compound; symmetry; functional; result
Ca2ZnRhO5; Cmc21; DFT (r2SCAN); "mean Bader effective charge Q_B of Ca 1.58 e; mean Bader effective charge Q_B of Zn 1.28 e; mean Bader effective charge Q_B of Rh 1.51 e; mean Bader effective charge Q_B of O -1.19 e"
RbLuZnSe3; Cmcm; r2SCAN+rVV10; "a-axis hole effective mass 0.24 m_0; hole effective mass along the c axis 1.8 m_0; m_h* (∥ b) 3.4 m_0"
Na2NiMnO4; P2/m; r2SCAN+U shifted to the HSE06 gap; "computed energy difference ΔE (absorption onset minus band gap) 0.92 eV; absorption threshold for vertical transitions at α = 10 μm⁻¹ 3.46 eV; direct contribution to the absorption coefficient at 589 nm 0.00 per μm; η_max of an ideal 0.5 μm thick solar cell (direct transitions only) 5.0 %"
FeScO3; Pnma; r2SCAN+U; "conduction-band effective mass along a 2.2 m_0; conduction-band effective mass along c 4.1 m_0; m_e*[010] 5.4 m_0"
SnO2; I4/m; DFT (r2SCAN); nearest-neighbour bond length d(Sn–O) 2.04 Å
WIr5Ga4; P4/mmm; DFT (r2SCAN); "occupation n_4p per Ga atom 2.2; occupied Ga 4p band centre relative to E_F -5.36 eV"
Sc12Mg3Zr; P4/mmm; DFT (r2SCAN); E_f 0.0 eV per atom
RbCN3O6; P21/c; DFT (r2SCAN); energy offset between the first and second valence bands 0.00 eV
La5Ni5Zn2; C2/m; DFT (r2SCAN); "ω_p 2.46 eV; r.m.s. Fermi speed 3.03 ×10⁵ m/s; resistivity–mean free path product (ρλ) 27.0 ×10⁻¹⁶ Ω m²; ħω_p,min 1.93 eV; maximum plasma energy ħω_p 2.97 eV; resistivity scaling figure of merit ρλ for the best axis 20.4 ×10⁻¹⁶ Ω m²"
SrAgAu; Pnma; DFT (r2SCAN); N(E_F) 0.30 per eV per atom
Li4MgNi3O8; P2/c; hybrid DFT (HSE06); "magnitude of the largest Ni magnetic moment within atomic spheres 0.89 Bohr magnetons; magnitude of the largest O magnetic moment within atomic spheres 0.17 Bohr magnetons"
MgInAlO4; P4122; DFT (r2SCAN); "occupation n_5s per In atom 0.6; centroid of the occupied In 5s PDOS (E_VBM = 0) -4.53 eV; occupation n_5p per In atom 0.8; centroid of the occupied In 5p PDOS (E_VBM = 0) -2.78 eV; occupation n_3p per Al atom 0.6; centroid of the occupied Al 3p PDOS (E_VBM = 0) -3.15 eV"